DFT results

r2SCAN+rVV10 gives a neutral Ti-on-Mo antisite in Ti3Mo2Al [P4/mmm] (24-atom cell, from the pure elements) an energy of formation of 0.14 eV.
SevenNet-0 (machine-learned potential) predicts that Ni5Cu6 [C2/m] has a formation energy of 0.01 eV/atom.